Computed values

With r²SCAN+rVV10, we obtain for CsTaTe3 (space group No. 194) a Ta EFG V_zz of -13.44 10²¹ V/m², an asymmetry parameter of the electric field gradient at the tantalum site of 0.00, a ¹⁸¹Ta NQR transition frequency ν(±5/2 ↔ ±7/2) of 220.7 MHz and a ¹⁸¹Ta quadrupolar coupling constant C_Q of 1030.1 MHz.

With r²SCAN+rVV10, we obtain for NiSiSr (space group No. 62) a ΔE_f of -0.54 eV atom⁻¹.